Computed values

| crystal | symmetry | method | remark | result |
|---|---|---|---|---|
| tetragonal Pd$_{12}$Au$_3$Sb | P4/mmm, #123 | r2SCAN | - | elastic constant (C11) 201 GPa; elastic constant (C12) 157 GPa; elastic constant (C13) 157 GPa; elastic constant (C33) 202 GPa; elastic constant (C44) 66.0 GPa; elastic constant (C66) 55.9 GPa |
| orthorhombic La$_2$IrAgZn$_4$ | Amm2, #38 | r2SCAN | elastically unstable | elastic constant (C44) -6.8 GPa; elastic constant (C55) 21.8 GPa; elastic constant (C66) 51.6 GPa |
| monoclinic NiWO$_4$ | P2$_1$/c, #14 | r²SCAN+U | - | elastic constant (C11) 266 GPa; elastic constant (C12) 145 GPa; elastic constant (C13) 125 GPa; elastic constant (C22) 252 GPa; elastic constant (C23) 160 GPa; elastic constant (C33) 350 GPa |
| orthorhombic AgBi$_2$IrO$_8$ | Cmmm, #65 | r2SCAN | - | elastic constant (C11) 285 GPa; elastic constant (C12) 11.9 GPa; elastic constant (C13) 131 GPa; elastic constant (C22) 241 GPa; elastic constant (C23) 61.8 GPa; elastic constant (C33) 286 GPa |
| monoclinic CaMg$_3$In$_2$ | C2/m, #12 | r2SCAN | - | elastic constant (C44) 22.9 GPa; elastic constant (C55) 16.6 GPa; elastic constant (C66) 29.6 GPa; elastic constant (C15) 1.5 GPa; elastic constant (C25) -1.8 GPa; elastic constant (C35) 9.3 GPa |
| tetragonal TiVAu | P4/nmm, #129 | r2SCAN | - | elastic constant (C11) 165 GPa; elastic constant (C12) 96.3 GPa; elastic constant (C13) 118 GPa; elastic constant (C33) 221 GPa; elastic constant (C44) 54.1 GPa; elastic constant (C66) 97.1 GPa |
| orthorhombic HfTi | Cmcm, #63 | r2SCAN | - | elastic constant (C11) 231 GPa; elastic constant (C12) 50.8 GPa; elastic constant (C13) 62.5 GPa; elastic constant (C22) 190 GPa; elastic constant (C23) 81.2 GPa; elastic constant (C33) 173 GPa |
| MnTiO$_3$-II | - | r²SCAN+U | - | elastic constant (C11) 319 GPa; elastic constant (C12) 146 GPa; elastic constant (C13) 105 GPa; elastic constant (C33) 231 GPa; elastic constant (C44) 66.4 GPa; elastic constant (C14) 16.2 GPa |
| monoclinic TaS$_3$ | P2$_1$/m, #11 | r²SCAN+rVV10 | - | elastic constant (C44) 40.5 GPa; elastic constant (C55) 27.6 GPa; elastic constant (C66) 23.7 GPa; elastic constant (C15) 4.6 GPa; elastic constant (C25) 6.7 GPa; elastic constant (C35) 12.5 GPa |
| triclinic Li$_2$Ca$_2$Si$_5$O$_{13}$ | P$\bar{1}$, #2 | r2SCAN | - | elastic constant (C24) -6.7 GPa; elastic constant (C25) 3.9 GPa; elastic constant (C26) -8.8 GPa; elastic constant (C34) 0.0 GPa; elastic constant (C35) 0.2 GPa; elastic constant (C36) -0.1 GPa |
| triclinic Y$_4$Se$_7$S | P1, #1 | r2SCAN | - | elastic constant (C11) 118 GPa; elastic constant (C12) 55.7 GPa; elastic constant (C13) 46.1 GPa; elastic constant (C22) 124 GPa; elastic constant (C23) 37.5 GPa; elastic constant (C33) 158 GPa |
| triclinic CuAu$_3$Ga | P$\bar{1}$, #2 | r2SCAN | - | elastic constant (C24) -0.7 GPa; elastic constant (C25) 1.6 GPa; elastic constant (C26) 7.4 GPa; elastic constant (C34) 1.6 GPa; elastic constant (C35) 5.3 GPa; elastic constant (C36) -2.2 GPa |
| C14H18Br2N2Pd | P-1 | r²SCAN+rVV10 | - | elastic constant (C44) 11.1 GPa; elastic constant (C55) 8.1 GPa; elastic constant (C66) 8.5 GPa; elastic constant (C14) -0.6 GPa; elastic constant (C15) -1.1 GPa; elastic constant (C16) -0.2 GPa |
| PbB5O7F3 | Cmc21 | r2SCAN | - | elastic constant (C44) 9.7 GPa; elastic constant (C55) 89.4 GPa; elastic constant (C66) 8.4 GPa |
| trigonal Sr$_2$MgNiIn$_6$ | P$\bar{3}$m1, #164 | r2SCAN | - | elastic constant (C11) 83.1 GPa; elastic constant (C12) 34.9 GPa; elastic constant (C13) 27.2 GPa; elastic constant (C33) 66.3 GPa; elastic constant (C44) 20.0 GPa; elastic constant (C14) -7.6 GPa |
| orthorhombic MnAl | Pmma, #51 | r2SCAN | - | elastic constant (C44) 91.1 GPa; elastic constant (C55) 56.7 GPa; elastic constant (C66) 92.1 GPa |